LaPPd (11-20) (space group P6_3/mmc) (4.2 Å film) was studied in HSE06 hybrid DFT, where its theoretical direct gap E_g,dir equals 1.176 eV.